Calculated properties

- ordered Hf0.25Zr0.75O2 (space group C222), +2.25% biaxial strain in the (001) plane: HSE06 calculated bandgap 5.59 eV